First-principles data

Formula	Space group	Case	Functional	Remark	Result
orthorhombic Ti2SiGeO8	Imm2, #44	in the unit cell of Sn2SiGeO8	HSE03	-	calculated minimum direct energy gap 2.668 eV
trigonal Cu2InGaO4	P-3m1, #164	-	DFT (PBE)	-	lowest optical phonon frequency at Γ (imaginary shown as negative) 47.36 cm⁻¹
orthorhombic BST50	Amm2, #38	(001)-plane biaxial strain: +3%	rigid-ion Morse (force field)	doubtful	energy relative to the unstrained structure 22.85 meV/atom; mean in-plane stress σ_∥ (positive = tensile) 9.341 GPa
MoNbTe4	P-6m2	-	rVV10	-	theoretical density 7.064 g/cm^3; mean NN distance 2.807 Å; unit-cell edge length a 3.674 Å; c-axis lattice parameter 14.06 Å; avg. NN distance at the Nb site (6 neighbors) 2.831 Å
orthorhombic InAlPSb	Pmm2, #25	-	DFT (PBEsol)	-	shear sound speed (polycrystalline) 2.546 km s⁻¹; elastic Debye temperature θ_D 281.9 K
SnSi2Ge3	C222	+1% biaxial strain in the (001) plane	HSE06@PBE	-	calculated E_g 0.77 eV
orthorhombic HfTi2VS8	Pmmm, #47	-	HSE06 hybrid DFT	-	net magnetic moment μ 0.08 Bohr magnetons per atom
orthorhombic TiVGe4	F222, #22	-	PET-OMAD-S (machine-learned potential)	-	bulk modulus K 127 GPa